DFT results

r2SCAN+rVV10 run on low-cristobalite SiO2(101) (single-silanol coverage: 4.9 nm⁻²), band of the antisymmetric Si-O stretch of O bonded to two Si (one mode per cell) at the reacting site before the step O-SiH3* + H2O → O-SiH2(OH)* + H2 (earlier: SiH3(NiPr2) binds at O-H and loses NiPr2 as HNiPr2), lateral cell size 1.6 nm² finished: mean length of the stretching bonds = 1.618 Å, Cartesian force constant between the bond's two atoms (along the bond) = 27.2 eV/Å²